First-principles data

r²SCAN molecular dynamics predicts that the recoil ejection of S from the surface of clean Cu(110) surface after addition of 8.4 S/nm² (single recoil event of 6.292 eV, outermost S knocked outward at 0° to the surface normal, 4 S-Cu bonds to the substrate, 0.72 nm² supercell at 0 K) has a strongest attractive force pulling the sulfur atom back towards the surface of 2.62 eV/Å, a height gained by the sulfur atom at the force maximum of 1.33 Å, an outgoing angle θ_out measured from the normal as the S gets clear of the surface of 49 °, an in-plane kinetic energy of S on leaving the surface of 0.33 eV, a slab KE as S clears the surface of 0.44 eV and a maximum atomic displacement in the slab as the S atom clears the surface of 0.88 Å.